With r2SCAN, we obtain for the Fe(11$\bar{2}$0) surface (P6/mmm) (t$_{film}$ = 5.7 Å) a density of electronic states g(E) within roughly 0.2 eV on either side of the Fermi level of 0.977 states/eV per atom, a spin polarisation near the Fermi level of -71.62 % and a max. atomic spin moment m$_{s}$ of 2.987 μ_B.
Calculations on the Hf$_{3}$ZrC$_{2}$N$_{2}$(010) surface (C2/m) (t$_{film}$ = 8.1 Å) with TM yield a density of electronic states g(E) within roughly 0.2 eV on either side of the Fermi level of 0.346 states/eV per atom.
With PBEsol, we obtain for the Hf$_{3}$PTe$_{3}$(010) surface (P2$_{1}$/m) (t$_{film}$ = 7.6 Å) (remark: doubtful) a density of electronic states g(E) within roughly 0.2 eV on either side of the Fermi level of 0.466 states/eV per atom.
Calculations on a (100)-oriented film of Pd$_{4}$Au$_{5}$ (around 8 Å thick, {110} surface in the parent cubic setting) with WC yield a density of electronic states g(E) within roughly 0.2 eV on either side of the Fermi level of 0.925 states/eV per atom.
Calculations on the Zr$_{2}$TiGa$_{2}$(101) surface (P4/mbm) (t$_{film}$ = 5.0 Å) with r2SCAN yield a density of electronic states g(E) within roughly 0.2 eV on either side of the Fermi level of 0.706 states/eV per atom, a spin polarisation near the Fermi level of 2.35 % and a max. atomic spin moment m$_{s}$ of 1.040 μ_B.
With HSE06, we obtain for a (100)-oriented film of Sc$_{2}$Pt$_{2}$Ga (ca. 8 Å thick, in the ordered crystal's own setting, outermost Ga sites occupied by Al) a density of electronic states g(E) within roughly 0.2 eV on either side of the Fermi level of 0.532 states/eV per atom.
Calculations on the (100) surface of CaZn2GaAl (I-4m2) (4.1 Å film) with EV93 yield a density of electronic states g(E) within roughly 0.2 eV on either side of the Fermi level of 0.682 states/eV per atom.
With r²SCAN+SOC, we obtain for VTa$_{2}$NbC$_{4}$ (R$\bar{3}$m) a density of electronic states g(E) within roughly 0.2 eV on either side of the Fermi level of 0.371 states/eV per atom.